Calculated properties

Crystal; Symmetry; Theory; Remark; Result
Ti2HfIn; Cmmm; HISS; -; volume 19 Å³/atom
Cd₂K₂Cs₂Te₃Se; #5; PBEsol; doubtful; hole effective mass mh* harmonically averaged over directions 0.322 m_0
PoAl₂S₄; #87; PET-MAD-S 1.6 (machine-learned potential); -; compression modulus 23 GPa
Ga₃B₂As₅; #44; r²SCAN; -; E_form -0.2 eV per atom